First-principles data

compound; symmetry; system; method; remark; spin-up minus spin-down p occupation in the atom's PAW sphere [electrons]
α-Al2O3; R-3c; C on Al's site next to Ga on Al's site, charge +2, spin 1/2, about C1 symmetry, nucleus: O with 3 Al at 1.77 to 1.87 Å, 2.74 Å from the atom with the most spin; HSE06; -; 0.017
hafnium dioxide; Pca2_1; Si-N pair (Si_Hf–N_O), charge 0, spin 1/2, on the O site with 3 Hf at a mean 2.10 Å, about C1 symmetry, nucleus: O with 3 Hf at 2.01 to 2.16 Å, 2.88 Å from the atom with the most spin; HSE06; "this charge is never the stable one; the electron may be partly the host's own"; 0.013